Calculations on an extra Cd atom in porous organosilicate glass (SiCOH) with two methyl groups to three Si (Fermi level at mid-gap) with PBEsol on r²SCAN geometries (remark: not checked against measurements; the glass is a bond-switching model; no lower charge was tried) yield an energetically favored charge state of 0.00 e.
With HSE06 on r²SCAN geometries, we obtain for Ga-core undissociated 60° dislocation with Si on the As site, in GaAs [No. 216] (Burgers vector 1/2⟨110⟩, line along ⟨110⟩, glide plane (111), core structure: glide set, with a 5/7 ring and a single period, one defect per 16.0 Å of line) (remark: not checked against measurements) a ground-state charge of the core-segregated defect with EF at the middle of the band gap of -1 e and an equilibrium charge state q in the bulk for EF = E_VBM + Eg/2 of -1 e.
With HSE06 on r²SCAN geometries, we obtain for P_B at the As core of the 90° Shockley partial dislocation in BAs [No. 216] (Burgers vector 1/6⟨112⟩, line along ⟨110⟩, glide plane (111), core structure: glide set, with the double-period reconstruction, one defect per 13.5 Å of line) (remark: not checked against measurements; an electronic state is unsure) a thermodynamically stable defect charge state at the core, EF at 46% of the band gap above the VBM of -2 e, a stable q (bulk site, EF 46% of the way from VBM to CBM) of 2 e, a (+2/+1) transition level above the bulk valence band maximum for the defect in bulk material of 1.01 eV and a (+1/0) transition level above the bulk valence band maximum for the defect in bulk material of 1.43 eV.
With HSE06 on r²SCAN geometries, we obtain for interstitial Ag at the Frank partial of interstitial type in Si [Fd-3m] (Burgers vector 1/3⟨111⟩, line along ⟨110⟩, fault plane (111), core structure: 5/7 ring, with every atom fourfold, one defect per 15.4 Å of line) (remark: not checked against measurements) a ground-state charge of the core-segregated defect with EF at the middle of the band gap of 1 e, an equilibrium charge state q in the bulk for EF = E_VBM + Eg/2 of 1 e and a core-site defect level (+1/0) above bulk Ev of 0.59 eV.
Calculations on an Ti atom inserted into amorphous HfAl₂O₅ (EF at midgap) with DD-PBE0 on r²SCAN geometries (remark: not checked against measurements; a learned potential made the glass) yield an energetically favored charge state of 4 e.
Calculations on a-SiOₓ with x = 1.75 and one extra La atom (EF at midgap) with DFT-r2SCAN (remark: not checked against measurements; the glass is a bond-switching model) yield an energetically favored charge state of 1 e.
With DD-PBE0 on r²SCAN geometries, we obtain for an Au atom inserted into amorphous Si₂N₂O (EF at midgap) (remark: not checked against measurements; a learned potential made the glass; no lower charge was tried) an energetically favored charge state of -1 e.
Calculations on an extra La atom in amorphous MgAl2O4 (Fermi level at mid-gap) with HSE06 on r²SCAN geometries (remark: not checked against measurements; a learned potential made the glass) yield an energetically favored charge state of 3 e.
Calculations on an extra strontium atom in phosphosilicate glass with a 1:8 P-to-Si ratio (EF at midgap) with r²SCAN+rVV10 on r²SCAN geometries (remark: not checked against measurements; the glass is a bond-switching model) yield an energetically favored charge state of 2 e.
With r²SCAN+rVV10 on r²SCAN geometries, we obtain for W_i in a-SiCN:H ([H] = 39 at.%) (EF at midgap) (remark: not checked against measurements; the glass is a bond-switching model; no lower charge was tried) an energetically favored charge state of 0.00 e.
With HSE06 on r²SCAN geometries, we obtain for an isolated Co atom dissolved in bond-switching-generated amorphous SiO₂ of standard density (EF at midgap) (remark: not checked against measurements; the glass is a bond-switching model) an energetically favored charge state of 1 e.
With PBEsol on r²SCAN geometries, we obtain for an Mo atom inserted into amorphous TiSi₂O₆ (EF at midgap) (remark: not checked against measurements; a learned potential made the glass; a higher charge may be more stable; an electronic state is unsure) an energetically favored charge state of 2 e.
With HSE06 on r²SCAN geometries, we obtain for mercury on the zinc site at the undissociated basal-plane screw dislocation in ZnO [No. 186] (Burgers vector 1/3⟨11-20⟩, line along ⟨11-20⟩, core structure: shuffle set, in the middle of a six-membered ring, one defect per 12.9 Å of line) (remark: not checked against measurements) a ground-state charge of the core-segregated defect with EF at the middle of the band gap of 0.00 e and an equilibrium charge state q in the bulk for EF = E_VBM + Eg/2 of 0.00 e.
Calculations on an Mo atom inserted into amorphous Ge₂As₃Se₅ (EF at midgap) with HSE06 on r²SCAN geometries (remark: not checked against measurements; a learned potential made the glass; no lower charge was tried; the guest binds to a flaw of the glass in some cells) yield an energetically favored charge state of 0.00 e.
With HSE06 on r²SCAN geometries, we obtain for N substituting for P at the P core of a 30° Shockley partial in BP [No. 216] (Burgers vector 1/6⟨112⟩, line along ⟨110⟩, glide plane (111), core structure: glide set, with its core atoms paired along the line, one defect per 12.8 Å of line) (remark: not checked against measurements) a ground-state charge of the core-segregated defect with EF at the middle of the band gap of -1 e and an equilibrium charge state q in the bulk for EF = E_VBM + Eg/2 of 0.00 e.
With HSE06 on r²SCAN geometries, we obtain for an excess Bi atom dissolved in porous OSG (SiCOH) at two methyl groups per three Si (EF at midgap) (remark: not checked against measurements; the glass is a bond-switching model) an energetically favored charge state of 0.00 e.
With HSE06 on r²SCAN geometries, we obtain for substitutional Cu on the Ga site at a pure-edge threading dislocation (b = a) in GaN [No. 186] (Burgers vector 1/3⟨11-20⟩, line along [0001], glide plane (1-100), core structure: 5/7 ring, one defect per 10.4 Å of line) (remark: not checked against measurements) a thermodynamically stable defect charge state at the core, EF at 51% of the band gap above the VBM of 0.00 e, a stable q (bulk site, EF 51% of the way from VBM to CBM) of -1 e, a (+1/0) transition level above the bulk valence band maximum for the defect in bulk material of 0.30 eV, a (0/-1) transition level above the bulk valence band maximum for the defect in bulk material of 0.99 eV and a (-1/-2) transition level above the bulk valence band maximum for the defect in bulk material of 2.94 eV.
Calculations on an Ru atom inserted into amorphous TeO₂ (EF at midgap) with DFT-r2SCAN (remark: not checked against measurements; a learned potential made the glass) yield an energetically favored charge state of 1 e.